Simulation summary

the (110) Pb13Rh4Sr3 surface (No. 223) was studied in r²SCAN, where its surface energy equals 0.65 J/m².
Within r²SCAN, the (010) FeMnB surface (No. 12) is found to have a surface energy of 2.68 J/m².
The (001) surface of Mg7Al22O40 (Cm) was studied in r²SCAN, where its surface energy equals 2.19 J/m².
the (110) Al3FeTc2 surface (No. 47) was studied in r²SCAN, where its surface energy equals 1.62 J/m².